{"compound": "Np2O3Cl4", "space_group": "P-1", "method": "r2SCAN+rVV10", "volume [A^3/atom]": 21}
{"compound": "TaW7", "space_group": "R-3m", "method": "DFT-r2SCAN", "C11 [GPa]": 497, "C12 [GPa]": 206, "C13 [GPa]": 218, "C33 [GPa]": 483, "C44 [GPa]": 153, "C14 [GPa]": 15.0}
{"compound": "Li2CuI4", "space_group": "P-42m", "method": "r2SCAN+rVV10", "total magnetic moment per atom [μB/atom]": 0.0}
{"compound": "Mg4Zn2In5", "space_group": "P2/m", "method": "DFT-r2SCAN", "Zn-3d N(E_F) per eV per Zn atom": 0.007, "In-5s N(E_F) per eV per In atom": 0.10, "In-5p N(E_F) per eV per In atom": 0.41}
{"compound": "AgAu7Ga2", "space_group": "I4/mmm", "method": "DFT-r2SCAN", "4d-projected electron count per Ag site in the occupied bands": 9.9, "silver 4d band centre (filled states only, Fermi level at zero) [eV]": -4.47, "5d-projected electron count per Au site in the occupied bands": 9.7, "gold 5d band centre (filled states only, Fermi level at zero) [eV]": -4.61, "4s-projected electron count per Ga site in the occupied bands": 1.3, "gallium 4s band centre (filled states only, Fermi level at zero) [eV]": -7.33}
{"compound": "Mg4RhAg3", "space_group": "P4/mmm", "method": "DFT-r2SCAN", "Rh-4d N(E_F) per eV per Rh atom": 0.31, "Ag-4d N(E_F) per eV per Ag atom": 0.025}
{"compound": "LaAu3In", "space_group": "Cmcm", "method": "DFT-r2SCAN", "ΔE_f [eV atom⁻¹]": -0.6}
{"compound": "TlNb(PO4)2", "space_group": "C2/m", "method": "r2SCAN shifted to the HSE06 gap", "index of refraction along b at a wavelength of 589 nm": 1.88, "refractive index at 589 nm at 40° to the c axis": 1.89, "index of refraction at 43° to the a-axis for a wavelength of 589 nm": 1.93}